First-principles data

Within DFT-r2SCAN, tetragonal HgGeSb2 (space group I-42d, #122) is found to have an a-axis lattice constant of 6.382 Å, a length of lattice vector c of 12.38 Å, a crystal density of 6.805 g cm⁻³, a mean distance to the closest neighbouring atom of 2.705 Å and a min. internuclear distance of 2.671 Å.
Within DFT-r2SCAN, InAlN2 (space group R3m) is found to have an a-axis lattice constant of 3.302 Å and a length of lattice vector c of 32.89 Å.
Rb2CuAuCl6 (space group I4/mmm) was studied in DFT-HSE06, where its a-axis lattice constant equals 7.302 Å, its length of lattice vector c equals 10.84 Å, its crystal density equals 3.703 g cm⁻³, its mean distance to the closest neighbouring atom equals 2.541 Å and its min. internuclear distance equals 2.154 Å.
Ni_Rh (next to 5 Rh and 7 Ru) in monoclinic Ru5Rh7 (space group P2/m, #10) (on 1 of 14 sublattice sites) was studied in DFT-r2SCAN, where its a-axis lattice constant equals 5.344 Å, its cell parameter along the b axis equals 3.774 Å, its length of lattice vector c equals 8.470 Å, its mean dopant-site bond length (CN = 12) equals 2.655 Å and its per-atom volume change ΔV/V0 equals -0.847 %.
Within DFT-r2SCAN, Ru_Ta (3-fold site) in trigonal Ba5Ta4O15 (space group P-3m1, #164) (on 1 of 4 sublattice sites) is found to have an a-axis lattice constant of 5.782 Å, a length of lattice vector c of 11.79 Å, a mean dopant-site bond length (CN = 3) of 1.839 Å and a per-atom volume change ΔV/V0 of -1.125 %.
Al_Ti in tetragonal Ti2Ag (space group I4/mmm, #139) (on 1 of 18 sublattice sites) was studied in DFT-PBEsol, where its a-axis lattice constant equals 2.897 Å, its length of lattice vector c equals 11.82 Å, its mean dopant-site bond length (CN = 12) equals 2.837 Å and its per-atom volume change ΔV/V0 equals -0.352 %.
Within DFT-PBEsol, K_Ba in orthorhombic BaCO3 (barium carbonate) (space group Ama2, #40) (on 1 of 6 sublattice sites) is found to have an a-axis lattice constant of 9.301 Å, a cell parameter along the b axis of 7.135 Å, a length of lattice vector c of 4.908 Å, a mean dopant-site bond length (CN = 6) of 2.761 Å and a per-atom volume change ΔV/V0 of 2.068 %.
H_O (next to 2 Cu) in orthorhombic Sr2CuO3 (distrontium cuprate) (space group Immm, #71) (doped with 16.7% hydrogen) was studied in DFT-r2SCAN, where its a-axis lattice constant equals 3.520 Å, its cell parameter along the b axis equals 3.850 Å, its length of lattice vector c equals 12.72 Å, its mean dopant-site bond length (CN = 2) equals 1.830 Å and its per-atom volume change ΔV/V0 equals -0.712 %.
Within DFT-r2SCAN, Be substituting for Cd in CdCN2 (space group R-3m) (1 in 13) is found to have an a-axis lattice constant of 3.539 Å, a length of lattice vector c of 14.53 Å, a mean dopant-site bond length (CN = 6) of 2.144 Å and a per-atom volume change ΔV/V0 of -0.309 %.
Within DFT-r2SCAN, Sb substituting for As in HfTiAsP (space group P-3m1) (1 in 8) is found to have an a-axis lattice constant of 3.655 Å, a length of lattice vector c of 12.26 Å, a mean dopant-site bond length (CN = 6) of 2.808 Å and a per-atom volume change ΔV/V0 of 1.283 %.
monoclinic HfSn3S8 (space group Pm, #6) was studied in r2SCAN+D3(BJ), where its a-axis lattice constant equals 6.358 Å, its cell parameter along the b axis equals 3.648 Å and its length of lattice vector c equals 11.91 Å.
A sheet of AlPSiS was studied in DFT-r2SCAN, where its a-axis lattice constant equals 3.559 Å and its thickness between the outermost atoms equals 4.468 Å.
Within DFT-r2SCAN, Re_Ga in zinc-blende gallium(III) phosphide (on 1 of 16 sublattice sites) is found to have an a-axis lattice constant of 5.448 Å, a mean dopant-site bond length (CN = 4) of 2.292 Å and a per-atom volume change ΔV/V0 of -0.205 %.
cubic KYRuH6 (space group F-43m, #216) was studied in DFT-HSE06, where its a-axis lattice constant equals 7.272 Å.
Within DFT-r2SCAN, S_O (site 1 of 3) in orthorhombic Mg2ZnO3 (space group Ama2, #40) (on 1 of 12 sublattice sites) is found to have an a-axis lattice constant of 5.776 Å, a cell parameter along the b axis of 7.959 Å, a length of lattice vector c of 7.920 Å, a mean dopant-site bond length (CN = 4) of 2.298 Å and a per-atom volume change ΔV/V0 of 5.082 %.
tetragonal Sr3TiSnO7 (space group I4mm, #107) was studied in DFT-r2SCAN, where its a-axis lattice constant equals 3.989 Å, its length of lattice vector c equals 20.48 Å, its crystal density equals 5.516 g cm⁻³, its mean distance to the closest neighbouring atom equals 2.125 Å and its average distance from Ti to its 6 nearest neighbors equals 1.977 Å.